Computed values

Crystal, Symmetry, System, Functional, Remark, Result, measured
"BN: monolayer hexagonal BN with 2 B and 2 O added, and 1 N removed, structure 97236d", -, -, our DFT code (PBEsol), -, relative energy (starting structure = 0) 0.97 eV, -
PdCuH, "P4/mmm, tetragonal", -, r²SCAN+rVV10, -, theoretical density 9.82 g cm⁻³; crystal binding energy relative to isolated atoms 3.71 eV atom⁻¹; DOS(EF) 0.16 per eV per atom, -
Lu3Pt, "Pnma, orthorhombic", hydrogen interstitial, r²SCAN, -, binding energy of a single interstitial H atom 0.92 eV; partial atomic volume of a single added H atom 4.3 Å³; M_tot(host cell + one H atom) − M_tot(host cell) -0.31 Bohr magnetons, -
Sn center in Al36Ga6In6N48, -, -, HSE (32% exact exchange), -, energy relative to the unstrained binaries 71 meV per cation, -
AlMoReO8, "P3m1, trigonal", -, r²SCAN, -, enthalpy of formation -2.21 eV atom⁻¹, -
ZnSiF6, "R-3, rhombohedral", -, HSE06+D3, -, V/N 11.1 A^3/atom, -
2 µm thick silicon with 1.2 × 10¹⁵ cm⁻³ background doping and Te–Al centers, -, -, "VASP (PBE, full mesh)", -, Et − Ev of the first level 0.866 eV; conduction band edge minus last level energy 0.288 eV; log10 of the current density in the dark -20.0 A/cm², -
ThZrO4, "R-3m, rhombohedral", -, r²SCAN, -, magnetization M 0.00 μ_B/atom, -
PdSeO4, "C2/c, monoclinic", -, r²SCAN, -, magnetization M 0.00 μ_B/atom, -
Zn2P2S6, C2/m, -, optB86b-vdW, -, magnetization M 0.00 μ_B/atom, -
fergusonite YNbO4, C2/c, -, r²SCAN, -, theoretical density 5.53 g cm⁻³; E_hull (compound itself excluded from the hull) -113 meV per atom; crystal binding energy relative to isolated atoms 7.12 eV atom⁻¹, density 5.52 g/cm³
CdGeI3(10-10) slab, "P-31m, trigonal", -, r²SCAN+D4, perhaps lowered by a distortion, surface energy γ 0.11 J m-2, -
GdCoC, "P42/mmc, tetragonal", -, r²SCAN, -, enthalpy of formation -0.29 eV atom⁻¹, -
ramsdellite TiO2, -, -, r²SCAN, -, theoretical density 3.90 g cm⁻³; E_hull (compound itself excluded from the hull) 57 meV per atom; crystal binding energy relative to isolated atoms 6.72 eV atom⁻¹, density 3.87 g/cm³ (TiO2-R (ramsdellite)); TiO2 (tetragonal): cohesive energy 1905 kJ/mol (atomization energy at 0 K)
Heusler Pd2HfIn, -, -, r²SCAN, -, magnetization M 0.00 μ_B/atom, -
ThPI, "R-3m, rhombohedral", -, rev-vdW-DF2, -, theoretical density 6.34 g cm⁻³; E_hull (compound itself excluded from the hull) 140 meV per atom, -